1. calcium indium nitride (Ca$_7$In$_3$N$_2$) (Cmmm, orthorhombic): r²SCAN bulk modulus B$_0$ 48 GPa
2. K2PtC2 (P-3m1): r²SCAN bulk modulus B$_0$ 43 GPa